Calculated properties

At the r2SCAN level, tetragonal PdCuAsS (P4/nmm, No. 129) shows an enthalpy of formation of -0.12 eV atom⁻¹.
At the LAK level, rhombohedral Al₄BAs₅ (R3m, No. 160) (remark: doubtful: it includes the strain energy of another functional's geometry) shows an enthalpy of formation of -0.34 eV atom⁻¹.
According to rMS-RPBEl, tetragonal Tl₂AlGaS₄ (I4̄2m, No. 121) has an enthalpy of formation of -0.65 eV atom⁻¹.
According to SCAN, tetragonal PdNiGe (P4/nmm, No. 129) (remark: doubtful: it includes the strain energy of another functional's geometry) has an enthalpy of formation of -0.51 eV atom⁻¹.
According to PBEsol, CrRh2 (C2/m) has an enthalpy of formation of -0.05 eV atom⁻¹.
According to SevenNet-0 (machine-learned potential), hexagonal SnHgSe₂ (P6₃mc, No. 186) (remark: doubtful: it includes the strain energy of another functional's geometry) has an enthalpy of formation of -0.19 eV atom⁻¹.
According to optB86b-vdW, cubic Mg₂LuAg (F4̄3m, No. 216) has an enthalpy of formation of -0.13 eV atom⁻¹.
At the PBEsol level, tetragonal CuRh₂Pt (I4/mmm, No. 139) shows an enthalpy of formation of -0.01 eV atom⁻¹.